First-principles data

## Tl2PtBr4 (space group I4/mmm, No. 139)
r2SCAN meta-GGA results
field gradient Vzz at Br: 36.90 10²¹ V/m²
asymmetry η of the gradient at Br: 0.11
quadrupole resonance frequency of ⁷⁹Br: 138.0 MHz
quadrupole coupling of ⁷⁹Br: 275.4 MHz